Computed values

1. a-SiO$_{2}$ with a surface OH coverage of 4.1 per nm², reaction O-H* + TiCl4 → O-TiCl3* + HCl at a full inhibitor layer of bis(dimethylamino)dimethylsilane (bound by SiMe2(NMe2)2 + H* → SiC4H12N* + C2H7N; 2.1 per nm²), less one molecule per cell,, lateral cell area: 1.45 nm²: optB88-vdW//r2SCAN+rVV10 (remark: not checked against measurements; a higher saddle may lie on the way; an unconfirmed saddle; one patch of a glass that a learned potential made; the reference layer relaxed to a lower form; the slab has a lower form) transition-state energy (relative to the separated reactants) -0.03 eV, activation barrier (from the adsorbed state) 0.48 eV
2. 4H-SiC, Ni on the Si site, 4H polytype, hexagonal Si site, charge state -1, 3 unpaired electrons, free-carrier scattering neglected, defect concentration 1×10²⁰ cm⁻³, T = 300 K, RTA: HSE06 (partly with r2SCAN force constants) + T-matrix and Boltzmann transport (remark: the same calculation in r2SCAN missed its lab check on dopants that give free carriers; the defect's scattering is probably a little low; leaves out scattering by the defect's spin or reorientation; from a small supercell, whose images affect the defect strongly) phonon frequency (below which 50% of the heat is carried) 2.7 THz, phonon mean free path (below which 50% of the heat is carried) 1400 nm
3. hydroxylated β-Ga$_{2}$O$_{3}$ substrate, (010) face, OH site density 5.8 nm^-2 (terminal) and 5.8 nm^-2 (bridging), reaction O-H* + MoO2Cl2 → O-MoO2Cl* + HCl (first ligand exchange), 1.37 nm² slab cell: rev-vdW-DF2//r2SCAN+rVV10 (remark: r2SCAN+rVV10 missed its lab check on barriers; a higher saddle may lie on the way) activation barrier (from the adsorbed state) 0.86 eV, transition-state energy (relative to the separated reactants) -0.45 eV, reverse barrier (from the adsorbed products) 0.59 eV
4. bare Ru(0001), ordered monolayer of the carboxylic acid C12H24O3 (R-COOH → RCOO* + ½ H2, R = 11-hydroxyundecyl), 5.29 molecules per nm², 1 per cell: BEEF-vdW on rev-vdW-DF2 geometries (remark: this kind of calculation missed its lab check; such changes were mostly too negative) change in work function on coating -2.01 eV